{"formula": "hexagonal GaN", "case": "F–vacancy defect pair (F_i–Vac_Ga), charge -1, spin 1/2, about C1 symmetry, nucleus: Ga with 4 N at 1.94 to 1.95 Å, 4.69 Å from the atom with the most spin", "xc": "r2SCAN on HSE06 geometries", "remark": "rough, as it's sensitive to the k-mesh; the isotropic part lacks core polarization; in a test radical the isotropic part was over 25% off the all-electron value", "isotropic ⁶⁹Ga hyperfine coupling a [MHz]": 10.6, "axial ⁶⁹Ga hyperfine coupling b (A∥ = a + 2b) [MHz]": 2.18}
{"formula": "InGaZnO4", "sg": "P2/m", "case": "Hf on In's site next to a vacancy of In, Ga and Zn ordered in rows, charge -1, spin 1/2, on the In site with 6 O at a mean 2.19 Å and the In site with 6 O at a mean 2.19 Å, about C1 symmetry, nucleus: Ga with 5 O at 1.87 to 2.17 Å, 4.8 Å from the atom with the most spin", "xc": "HSE06 hybrid DFT", "remark": "the isotropic part lacks core polarization", "isotropic ⁶⁹Ga hyperfine coupling a [MHz]": -3.13, "axial ⁶⁹Ga hyperfine coupling b (A∥ = a + 2b) [MHz]": 0.21}
{"formula": "beta-Ga2O3", "case": "O–O defect pair (O_i–O_i), charge -1, spin 1/2, about Ci symmetry, nucleus: Ga with 4 O at 1.84 to 1.88 Å, 2.48 Å from the atom with the most spin, mean of 2 alike", "xc": "DD-PBE0 on HSE06 geometries", "remark": "this charge is never the stable one; the isotropic part lacks core polarization", "isotropic ⁶⁹Ga hyperfine coupling a [MHz]": -10.0, "axial ⁶⁹Ga hyperfine coupling b (A∥ = a + 2b) [MHz]": 0.87}
{"formula": "zinc blende GaAs", "case": "Ga-on-As antisite defect (Ga_As), charge +1, spin 3/2, about Td symmetry, nucleus: Ga with 4 As at 2.45 to 2.47 Å, 6.21 Å from the atom with the most spin, mean of 12 alike", "xc": "PBEsol on HSE06 geometries", "remark": "the ground state is unsure; the isotropic part lacks core polarization", "isotropic ⁶⁹Ga hyperfine coupling a [MHz]": 11.2, "axial ⁶⁹Ga hyperfine coupling b (A∥ = a + 2b) [MHz]": 2.01}